* TaTi₅Pt₂ (P4̄m2), in the unit cell of TaTi₅Fe₂: GGA-PBEsol elastic stiffness constant C33 403.1 GPa, elastic stiffness constant C44 82.37 GPa, Poisson's ratio (Voigt–Reuss–Hill average) 0.328, polycrystalline longitudinal sound velocity 5.743 km/s, transverse sound velocity vt of the polycrystalline aggregate 2.905 km/s, Debye temperature from elastic wave velocities 397.2 K
* W₃Si₂ (P4/mbm), in the unit cell of Nb₃Si₂: HSE elastic stiffness constant C33 203.1 GPa, elastic stiffness constant C44 111.7 GPa, Poisson's ratio (Voigt–Reuss–Hill average) 0.348, polycrystalline longitudinal sound velocity 4.408 km/s, transverse sound velocity vt of the polycrystalline aggregate 2.127 km/s, Debye temperature from elastic wave velocities 284.4 K